Simulation summary

With r²SCAN+rVV10, we obtain for a shorted capacitor of wurtzite Al0.67Sc0.33N (0001) between W(110) electrodes (10 cation planes thick, ordered alloy with zigzag chains of the rarer cation, bcc W strained to fit the film, abrupt single-domain model, at the interface that the polarization points toward) (remark: not checked against measurements) a 2D density of Sc(film)···W(electrode) close contacts of 18.1 per nm², a minimum Sc(film)–W(electrode) interatomic distance d_min of 2.79 Å and a mean separation of film Sc and electrode W atoms in contact across the interface of 3.52 Å.